Relaxed structures from a DFT study of cyclo[CH(SiH3)CHCHCHCH] adsorbed on Si-terminated ZrSi2(021) (axes c < a < b)

They can include metastable forms and reference structures, such as a clean host or a free molecule. Learned potentials proposed many of the starting structures, and made any amorphous part.

A slab (C5H8Si37Zr18), relaxed in rev-vdW-DF2 with the first 30 atoms held:
68
Lattice="9.9472 0 0 -3.7619 9.2084 0 0 0 27.5" pbc="T T F"
Si 2.498 0.55 6
Si 4.559 3.619 6
Si 6.621 6.689 6
Si 7.399 1.712 6.352
Si -0.487 4.781 6.352
Si 1.575 7.851 6.352
Zr 9.669 0.187 7.045
Zr 1.783 3.256 7.045
Zr 3.845 6.326 7.045
Zr 4.782 1.242 7.301
Zr 6.844 4.311 7.301
Zr -1.041 7.381 7.301
Si -0.833 2.787 7.993
Si 1.229 5.856 7.993
Si 3.291 8.926 7.993
Si 2.007 0.879 8.345
Si 4.068 3.949 8.345
Si 6.13 7.018 8.345
Si 5.917 2.707 9.291
Si -1.969 5.777 9.291
Si 0.093 8.846 9.291
Si 8.756 0.8 9.642
Si 0.871 3.869 9.642
Si 2.932 6.939 9.642
Zr 3.141 2.345 10.335
Zr 5.202 5.414 10.335
Zr -2.683 8.484 10.335
Zr 6.14 0.33 10.591
Zr 8.202 3.4 10.591
Zr 0.316 6.469 10.591
Si 0.502 1.89 11.274
Si 2.562 4.95 11.281
Si 4.633 8.034 11.282
Si 5.431 3.028 11.631
Si -2.449 6.105 11.631
Si -0.426 9.195 11.646
Si 7.249 1.801 12.579
Si -0.626 4.886 12.579
Si 1.401 7.968 12.572
Si 4.331 6 12.989
Si 2.243 2.912 13.057
Si -3.547 9.101 13.057
Zr 4.568 1.381 13.61
Zr 6.684 4.419 13.587
Zr -1.251 7.527 13.61
Zr 1.679 5.59 13.818
Zr 3.707 8.609 13.818
Zr -0.385 2.486 13.87
Si 3.999 4.023 14.409
Si 6.036 7.054 14.408
Si 1.834 0.996 14.58
Si 7.018 1.93 14.916
Si -0.833 5.051 14.916
Si 1.137 8.145 14.886
H 6.364 4.634 16.034
C 4.129 4.648 16.295
C 5.508 6.699 16.294
C 3.302 5.875 16.47
C 4.06 7.002 16.47
C 5.566 5.171 16.601
H 2.211 5.854 16.587
H 3.668 8.02 16.587
H 3.811 3.798 16.922
H 6.175 7.314 16.921
Si 6.054 4.843 18.411
H 6.057 3.369 18.655
H 7.417 5.402 18.658
H 5.071 5.5 19.322

A slab (C5H8Si37Zr18), relaxed in rev-vdW-DF2 with the first 30 atoms held:
68
Lattice="9.9472 0 0 -3.7619 9.2084 0 0 0 27.5" pbc="T T F"
Si 2.498 0.55 6
Si 4.559 3.619 6
Si 6.621 6.689 6
Si 7.399 1.712 6.352
Si -0.487 4.781 6.352
Si 1.575 7.851 6.352
Zr 9.669 0.187 7.045
Zr 1.783 3.256 7.045
Zr 3.845 6.326 7.045
Zr 4.782 1.242 7.301
Zr 6.844 4.311 7.301
Zr -1.041 7.381 7.301
Si -0.833 2.787 7.993
Si 1.229 5.856 7.993
Si 3.291 8.926 7.993
Si 2.007 0.879 8.345
Si 4.068 3.949 8.345
Si 6.13 7.018 8.345
Si 5.917 2.707 9.291
Si -1.969 5.777 9.291
Si 0.093 8.846 9.291
Si 8.756 0.8 9.642
Si 0.871 3.869 9.642
Si 2.932 6.939 9.642
Zr 3.141 2.345 10.335
Zr 5.202 5.414 10.335
Zr -2.683 8.484 10.335
Zr 6.14 0.33 10.591
Zr 8.202 3.4 10.591
Zr 0.316 6.469 10.591
Si 0.513 1.89 11.269
Si 2.567 4.958 11.274
Si 4.63 8.019 11.269
Si -2.459 6.12 11.65
Si -0.41 9.17 11.65
Si 5.394 3.058 11.653
Si 7.223 1.83 12.558
Si -0.645 4.89 12.569
Si 1.414 7.956 12.569
Si 2.279 2.971 13.036
Si 4.297 5.975 13.036
Si -3.553 9.068 13.004
Zr 4.567 1.394 13.621
Zr 6.622 4.454 13.621
Zr -1.21 7.494 13.681
Zr -0.415 2.491 13.771
Zr 3.722 8.651 13.771
Zr 1.674 5.557 13.871
Si 1.874 0.95 14.446
Si 6.014 7.114 14.446
Si 3.897 4.064 14.568
Si 7.009 1.973 14.88
Si -0.852 4.97 14.9
Si 1.262 8.117 14.9
H 9.177 0.518 15.832
C 1.394 0.556 16.339
C 6.196 7.708 16.338
C 9.884 0.042 16.535
C -2.327 7.425 16.71
C -1.569 8.552 16.71
H 1.645 1.444 16.943
H 5.468 7.14 16.942
H -1.972 6.435 16.991
H -0.518 8.597 16.991
Si 9.233 0.481 18.262
H -0.74 1.967 18.417
H 4.088 9.146 18.42
H -3.59 9.098 19.309

A slab (C5H8Si37Zr18), relaxed in rev-vdW-DF2 with the first 30 atoms held:
68
Lattice="9.9472 0 0 -3.7619 9.2084 0 0 0 27.5" pbc="T T F"
Si 2.498 0.55 6
Si 4.559 3.619 6
Si 6.621 6.689 6
Si 7.399 1.712 6.352
Si -0.487 4.781 6.352
Si 1.575 7.851 6.352
Zr 9.669 0.187 7.045
Zr 1.783 3.256 7.045
Zr 3.845 6.326 7.045
Zr 4.782 1.242 7.301
Zr 6.844 4.311 7.301
Zr -1.041 7.381 7.301
Si -0.833 2.787 7.993
Si 1.229 5.856 7.993
Si 3.291 8.926 7.993
Si 2.007 0.879 8.345
Si 4.068 3.949 8.345
Si 6.13 7.018 8.345
Si 5.917 2.707 9.291
Si -1.969 5.777 9.291
Si 0.093 8.846 9.291
Si 8.756 0.8 9.642
Si 0.871 3.869 9.642
Si 2.932 6.939 9.642
Zr 3.141 2.345 10.335
Zr 5.202 5.414 10.335
Zr -2.683 8.484 10.335
Zr 6.14 0.33 10.591
Zr 8.202 3.4 10.591
Zr 0.316 6.469 10.591
Si 0.523 1.895 11.287
Si 2.578 4.963 11.268
Si 4.636 8.029 11.269
Si 5.41 3.058 11.663
Si -2.478 6.11 11.655
Si -0.404 9.182 11.652
Si 7.243 1.823 12.585
Si -0.646 4.875 12.587
Si 1.401 7.968 12.597
Si -3.643 9.019 12.948
Si 2.28 2.975 13.005
Si 4.33 6.019 12.97
Zr 4.588 1.403 13.642
Zr -1.288 7.512 13.632
Zr 6.635 4.46 13.65
Zr 1.675 5.572 13.848
Zr 3.71 8.622 13.849
Zr -0.379 2.471 13.866
Si 1.922 0.957 14.406
Si 3.935 4.157 14.504
Si 5.928 7.125 14.531
Si 7.02 1.95 14.923
Si -0.845 5.034 14.921
Si 1.173 8.096 14.938
C 0.923 1.654 16.038
H 0.479 2.681 16.028
C 2.376 1.615 16.368
H 2.99 2.519 16.376
H 5.718 9.158 16.423
C 0.268 0.599 16.932
C 2.599 0.479 17.244
C -2.337 9.06 17.511
H 3.583 0.171 17.594
H 8.145 2.265 17.821
H -2.455 8.147 18.095
Si 9.289 1.473 18.364
H 0.305 2.385 19.047
H 8.79 0.441 19.318
